Q: What does HSE06 with spin-orbit coupling where it matters, averaged at 300 K give for HgZn3Te4 (I-42m) (carriers: both)?
A: The average hole effective mass (HSE06) is 0.45 m0.

Task: estimate the HSE06 with spin-orbit coupling where it matters, averaged at 300 K result for lead manganese titanium oxide (Pb8MnTi7O24) (P4mm, No. 99) (carriers: holes) (remark: without spin-orbit coupling).
Answer: average hole effective mass (HSE06) 0.53 m0

Q: What does HSE06 with spin-orbit coupling where it matters, averaged at 300 K, over all directions give for Be2(NH3)B4N4F4 (R3)?
A: The average hole effective mass (HSE06) is 0.96 m0.

Task: estimate the HSE06 with spin-orbit coupling where it matters, averaged at 300 K, over all directions result for calcium gallium nitride (CaGa2N2) (P63/mmc, No. 194).
Answer: average hole effective mass (HSE06) 0.41 m0

Q: What does HSE06 with spin-orbit coupling where it matters, averaged at 300 K, over all directions give for thallium fluoride (TlF) (Cmcm, No. 63)?
A: The average hole effective mass (HSE06) is 0.98 m0.

Q: What does HSE06 with spin-orbit coupling where it matters, averaged at 300 K give for calcium lead selenide (CaPbSe2) (I41/amd, No. 141)?
A: The average hole effective mass (HSE06) is 0.22 m0.

Q: What does HSE06 with spin-orbit coupling where it matters, averaged at 300 K, over all directions give for barium tin oxide (BaSnO2) (P21/c, No. 14)?
A: The average hole effective mass (HSE06) is 0.84 m0.

Task: estimate the HSE06 with spin-orbit coupling where it matters, averaged at 300 K, over all directions result for chalcopyrite ZnSiAs2 (carriers: holes).
Answer: average hole effective mass (HSE06) 0.36 m0

Q: What does HSE06 with spin-orbit coupling where it matters, averaged at 300 K, over all directions give for Si16BC14N (P-42m, No. 111)?
A: The average hole effective mass (HSE06) is 0.83 m0.

Q: What does HSE06 with spin-orbit coupling where it matters, averaged at 300 K, over all directions give for ZnAlAsSe (P-3m1, No. 164)?
A: The average hole effective mass (HSE06) is 0.43 m0.

Q: What does HSE06 with spin-orbit coupling where it matters, averaged at 300 K give for LiCdInP2 (P-4m2)?
A: The average hole effective mass (HSE06) is 0.40 m0.

Q: What does HSE06 with spin-orbit coupling where it matters, averaged at 300 K, over all directions give for silver magnesium telluride (Ag2MgTe2) (P42/nmc, No. 137)?
A: The average hole effective mass (HSE06) is 0.39 m0.

Task: estimate the HSE06 with spin-orbit coupling where it matters, averaged at 300 K, over all directions result for cadmium tin iodide (CdSn2I6) (C2/m, No. 12).
Answer: average hole effective mass (HSE06) 1.64 m0

Q: What does HSE06 with spin-orbit coupling where it matters, averaged at 300 K, over all directions give for Sr6PbFe4O10Br4Cl2 (P-4m2) (remark: without spin-orbit coupling)?
A: The average hole effective mass (HSE06) is 0.50 m0.

Task: estimate the HSE06 with spin-orbit coupling where it matters, averaged at 300 K result for Li3CdZn2In3As3P3 (Pmm2, No. 25) (carriers: both).
Answer: average hole effective mass (HSE06) 0.25 m0

Q: What does HSE06 with spin-orbit coupling where it matters, averaged at 300 K give for BiGeC2NH8S4 (P21, No. 4)?
A: The average hole effective mass (HSE06) is 2.21 m0.